First-principles data

At the PET-OMat-S (machine-learned potential) level, the lithium lanthanum lead silicide Li₂La₂PbSi₂ (No. 36) shows an E_form of -0.5 eV/atom.
According to PET-OMat-S (machine-learned potential), ordered WS₁.₅Se₀.₅ (No. 156) (remark: doubtful: it includes the strain energy of another functional's geometry) has an E_form of -0.7 eV/atom.
According to DFT-LDA, ZrSiC2 (P3m1) (remark: doubtful: it includes the strain energy of another functional's geometry) has an E_form of 0.0 eV/atom.
At the r²SCAN level, κ-AlCFe₃ shows an E_form of 0.0 eV/atom.
Experimentally, AlN (hexagonal, P63mc) has a formation enthalpy of -318 kJ/mol (298.15 K). According to PET-OMat-S (machine-learned potential), aluminium nitride (No. 216) has an E_form of -1.4 eV/atom.
According to GGA-PBEsol, a nanosheet of Mo₃SeTe₇V (remark: doubtful: it includes the strain energy of another functional's geometry) has an E_form of -0.3 eV/atom.
According to GGA-PBE, MoCu intermetallic (No. 123) has an E_form of 0.2 eV/atom.
At the GGA-PBEsol level, Co₃GePd₃Si₂ (No. 174) shows an E_form of -0.5 eV/atom.
According to PBE+D3(BJ), the sodium cadmium phosphide NaCdP (No. 186) (remark: doubtful: it includes the strain energy of another functional's geometry) has an E_form of -0.2 eV/atom.
At the revPBE level, ordered PtNiGe₀.₅Si₁.₅ (No. 6) shows an E_form of -0.5 eV/atom.
At the GGA-PBEsol level, AsTe (No. 216) shows an E_form of 0.5 eV/atom.
According to r²SCAN, Fe₅CoPtNi intermetallic (No. 123) (remark: doubtful: it includes the strain energy of another functional's geometry) has an E_form of -0.1 eV/atom.
At the SevenNet-l3i5 (machine-learned potential) level, the zirconium cadmium tin carbide Zr₄CdSnC₂ (No. 187) shows an E_form of -0.7 eV/atom.
At the vdW-DF-C09 level, the copper zinc tin oxide Cu₂ZnSnO₄ (No. 99) (remark: doubtful: it relaxed to a cell whose proportions differ from the given one's by over 8%) shows an E_form of -1.0 eV/atom.
At the GGA-PBEsol level, Al₂O₂Se (No. 139) shows an E_form of -1.9 eV/atom.
At the GGA-PBEsol level, Pt3B (Pnma) shows an E_form of -0.2 eV/atom.